| compound | system | theory | remark | net Bader charge per area of the C [e/nm²] |
|---|---|---|---|---|
| fluorite-type CoSi2(111)/C (3.3 nm⁻²)/CoSi2(111) junction with both leads Si-terminated | listed from the bottom up, close-packed rows parallel, the two leads aligned | r2SCAN meta-GGA | an idealized interface; a lower structure may exist | -6.8 |
| MnP-type NiSi(010)–C–MnP-type NiSi(010) junction with 7 C atoms per nm² | listed from the bottom up, close-packed rows parallel | r2SCAN meta-GGA | an idealized interface; a lower structure may exist | -17.4 |
| Ir/C/Ir sandwich with fcc (111) leads and an C coverage of 6.9 atoms/nm² | listed from the bottom up, close-packed rows parallel, the two leads aligned | r2SCAN meta-GGA | an idealized interface | -4.3 |
| bcc Mo(110) / 7.2 C atoms per nm² / hcp Ru(0001) junction | listed from the bottom up, matched at 14:15 surface cells, strained by up to 1.4%, each crystal's close-packed rows turned from the last one's by 11° | r2SCAN meta-GGA | an idealized interface; a lower structure may exist | -10.9 |